Simulation summary

Compound	Case	Method	Remark	⁶⁷Zn quadrupole coupling constant (C_Q) [MHz]
amorphous InGaZnO4 (cooled at 270 K/ps)	Zn atom (bonded to 4 O; 3.94 Å from the defect) at an O vacancy (charge +2; the missing O was bonded to 1 In, 1 Ga and 2 Zn; nearest metals In at 2.2 Å, Ga at 2.4 Å, Zn at 2.4 Å, Zn at 2.5 Å and In at 3.6 Å)	LAK on r2SCAN geometries	such values missed their lab check; a learned potential made the glass	28.1